First-principles data

gas-phase dissociative electron attachment e⁻ + TaCl3(NEtMe) → TaCl2(NEtMe) + Cl⁻ by B2GP-PLYP-D3(BJ)//ωB97X-D3(BJ) (remark: not checked against measurements; a ground state's spin is unsure) → thermochemical threshold energy at 0 K 1.20 eV
gas-phase dissociative electron attachment e⁻ + TaF5(NCMe) → TaF4(NCMe)⁻ + F, NCMe: acetonitrile by ωB97M-V//ωB97X-D3(BJ) (remark: not checked against measurements) → thermochemical threshold energy at 0 K 4.36 eV
gas-phase dissociative ionization e⁻ + Ni(C2Me2)(CO)2 → Ni(C2Me2)(CO) + CO⁺ + 2 e⁻, C2Me2: 2-butyne by ωB97M-V//ωB97X-D3(BJ) (remark: not checked against measurements) → thermochemical threshold energy at 0 K 15.73 eV
gas-phase dissociative ionization e⁻ + Re(OMe) → Re + OCH3⁺ (rearranged) + 2 e⁻ by r²SCAN-D4//ωB97X-D3(BJ) (remark: not checked against measurements) → thermochemical threshold energy at 0 K 10.42 eV